ZrHfCN(110) slab (P4/mmm, no. 123), 6.9 Å film
functional: PBE
electron work function: 2.90 eV

TaHfSe$_{4}$ (P2/m, no. 10), atomically thin sheet, 1 layer
functional: PBE+D3(BJ)
electron work function: 4.80 eV

WMo3SeTe7 (Pm), sheet, 1 layer
functional: PBE+D3(BJ)
electron work function: 4.38 eV

Ge$_{4}$H, atomically thin sheet
functional: PBE
electron work function: 4.31 eV

GeBiSbTe4 (R3m), sheet, 2 layers
functional: rev-vdW-DF2
remark: doubtful
electron work function: 5.36 eV

Hf2CO (R-3m), (10-10) surface, 4.7 Å film
functional: PBE
electron work function: 3.41 eV

MnP-type NiSi(001) slab, 11.0 Å film
functional: PBE
electron work function: 4.45 eV
experiment: NiSi (Pnma): work function = 4.84 eV

L12 TaCo3 (Pm-3m), (111) surface, 10.4 Å film
functional: LDA
electron work function: 5.22 eV